First-principles data

Compound, Symmetry, System, Theory, Thermoelectric power from the band structure alone for 10¹⁹ holes/cm³ at 300 K [uV/K], "m*_cond (10¹⁹ holes/cm³, 300 K) [m_e]", N_v*K* for 10¹⁹ holes/cm³ at T = 300 K, "(S²σ)_max for hole doping (CRTA, τ = 10 fs, T = 300 K) [μW/(cm K²)]", Doping-optimized p-type power factor along the most favorable axis at 300 K for a 10 fs scattering time [μW/(cm K²)], p-type power factor anisotropy at 300 K (best-axis peak over worst-axis value at the same doping)
tetragonal MgAl₂GeN₄, "I4̄2m, no. 121", "temperature: 300, bands: hse06, doping: 19", "Boltzmann transport at a constant relaxation time (r2SCAN's bands fitted to HSE06's, with spin-orbit coupling)", 532, 1.76, 6.8, 41.2, 47.6, 1.2